Simulation summary

Compound; Symmetry; Case; Functional; Remark; Highest phonon wavenumber at q = 0 (without LO–TO splitting) [cm-1]
Cs3KAg2P2; Pm; -; PBEsol; without LO-TO splitting; 293
ordered Cs0.2Na0.8Cl; Immm; -; PET-OMAD-S+D3(BJ) (machine-learned potential); without LO-TO splitting; 237
C7H3F2As; P21/m; -; PET-MAD-S 1.6+D3(BJ) (machine-learned potential); "doubtful: it relaxed to a cell whose proportions differ from the given one's by over 8%; without LO-TO splitting"; 3230
Ti6In2O; Fm-3m; -; MACE-MPA-0 (machine-learned potential); without LO-TO splitting; 381
TiNbAs; P4/nmm; -; HISS; without LO-TO splitting; 311
Cs2KCoC6N6; Fm-3m; -; PET-OMat-S (machine-learned potential); without LO-TO splitting; 2198
SnBi2Se2Te2; Imm2; -; PET-MAD-S 1.6 (machine-learned potential); without LO-TO splitting; 172
SrAgZn; P-62m; -; PET-MAD-S 1.6 (machine-learned potential); without LO-TO splitting; 145
CeZnCd; P63/mmc; -; SevenNet-l3i5 (machine-learned potential); without LO-TO splitting; 139
RhIn2; Fm-3m; -; AM05; without LO-TO splitting; 168
U2N3; P-3m1; -; LDA; without LO-TO splitting; 473
Ge2OF2; P42/nmc; -; SevenNet-l3i5 (machine-learned potential); "doubtful: it relaxed to a cell whose proportions differ from the given one's by over 8%; without LO-TO splitting"; 684
Ti3Al2Cu; P-3m1; -; MACE-MPA-0 (machine-learned potential); without LO-TO splitting; 320
RbCu2Zn2As3; P-4m2; -; PET-OMat-S (machine-learned potential); without LO-TO splitting; 209
LaAuPb; P63mc; +0.75% shear strain between [1-100] and [0001]; PBEsol; without LO-TO splitting; 137
Ag6CdGe; P4/mmm; -; PBEsol; without LO-TO splitting; 164
Sc2CrAg; P4/mmm; -; SevenNet-0 (machine-learned potential); without LO-TO splitting; 211
TiSi3C4; Amm2; -; GFN1-xTB (tight binding); without LO-TO splitting; 734
C3NH5Br; -; two-dimensional crystal; HSEsol; without LO-TO splitting; 3206
LaNiAl; C2/m; -; HSE06; without LO-TO splitting; 309
BeHg2Se2Te; P3m1; -; r2SCAN; without LO-TO splitting; 510
ordered Nb2.5Ta0.5W2; P4/mmm; -; HSE06; without LO-TO splitting; 265
ScTaRu; Pmmm; -; PET-OMat-S (machine-learned potential); without LO-TO splitting; 303
ordered Hf0.5Zr0.5; P-6m2; +3% biaxial strain in the (0001) plane; r2SCAN; without LO-TO splitting; 134